DFT results

We ran HISS on Hf2SnS2Se4 (P3m1) and found that its calculated band gap is 1.4 eV.